Computed values

ωB97M-V//ωB97X-D3(BJ) run on gas-phase dissociation LaCl3(thf)⁻ → LaCl2(thf) + Cl⁻, thf: tetrahydrofuran (remark: not checked against measurements) finished: 0 K dissociation energy = 2.58 eV
DD-r2SCAN run on zinc-blende gallium phosphide, Zn_Ga-V_P pair, lowest-energy structure taken separately for each charge (remark: not checked against measurements) finished: lowest of the three principal elastic dipole components, charge +2, Fermi level pinned to the VBM (positive = lattice dilation) = 7.6 eV, elastic dipole tensor, middle principal component, q = +2, EF at VBM, positive if the defect expands the lattice = 10.6 eV, highest elastic dipole principal value for the defect with charge +2, Fermi level at the top of the valence band (expansion positive) = 10.6 eV